Compound, Symmetry, Theory, Remark, Result
Sr3VAsO8, R3m, DFT (PBEsol), without LO-TO splitting, highest Γ-point phonon frequency 885 cm^-1
Rb3NbO4, I4/mmm, MACE-MPA-0 (machine-learned potential), -, G_Hill 31.31 GPa; isotropic Young's modulus in the Voigt–Reuss–Hill (VRH) scheme 81.24 GPa; c11 125.5 GPa; c12 54.08 GPa; c13 42.65 GPa; c33 85.86 GPa